Calculated properties

e + Al(O2CH)3 → O2CH + Al(O2CH)2+ + 2e (dissociative ionization, gas phase)
functional: ωB97M-V//ωB97X-D3(BJ)
remark: not checked against measurements
thermochemical threshold energy at 0 K: 12.12 eV

an isolated pair of neutral Te and La atoms, lowest electronic state found, the interaction energy over the bare nuclei's repulsion
functional: scalar-relativistic r2SCAN
remark: not checked against measurements; r2SCAN's free La atom has a configuration that isn't the lowest in CCSD(T)
screening function (1.2 Å apart): 0.00430
screening function (1.3 Å apart): 0.00327
screening function (1.4 Å apart): 0.00247
screening function (1.5 Å apart): 0.00184
screening function (1.6 Å apart): 0.00136
screening function (1.8 Å apart): 0.000683

gas-phase dissociative electron attachment e⁻ + nPrNH2 → CH3CH2CH2NH⁻ + H, parent molecule: propylamine
functional: ωB97M-V//ωB97X-D3(BJ)
remark: not checked against measurements
thermochemical threshold energy at 0 K: 3.60 eV

SiCl4 adsorbed on the fluorinated m-ZrO2(-111) surface with a surface F density of 18.0 nm⁻², not dissociated, surface concentration 0.75E14 cm-2
functional: RPA@PBEsol//r2SCAN+rVV10
remark: not checked against measurements; the surface is metastable, as it has a lower form
adsorption energy (negative if bound): -0.34 eV

perovskite-phase RbTaO3, stress-free, space group Pm-3m, pseudocubic axes a ≤ b ≤ c
functional: DFT (LDA)
remark: the same calculation in PBEsol on the r2SCAN+rVV10 structure missed its lab check
optical permittivity along a: 5.75
optical permittivity along b: 5.75
optical permittivity along c: 5.75

gas-phase reaction Sn(NH2)3(NMe2) → Sn(NH2)3 + NMe2
functional: PBE0-D3(BJ)
remark: not checked against measurements
bond dissociation enthalpy at 298 K: 227.1 kJ/mol
reaction entropy at 298 K and 1 bar: 186 J/(mol K)

free-standing (101) slab of polar orthorhombic (Pca21) HfO2 with 8 cation layers, c as the polar axis, uptake of 1 HF per surface in a 36 Å² cell
functional: r2SCAN+rVV10
remark: not checked against measurements
energy of the crystal that it was cut from relative to the bulk monoclinic (P21/c) phase: 44.8 meV per cation

A-La2O3, O vacancy defect, 4-fold La-coordinated O site, mean distance 2.39 Å, total magnetic moment 0 μB for q = +2 and 1 μB for q = +1, metastable configuration for q = +1
functional: DFT-HSE06
remark: the host also self-traps holes; such values missed their lab check
emission width at 0 K (hole capture at charge +1): 0.44 eV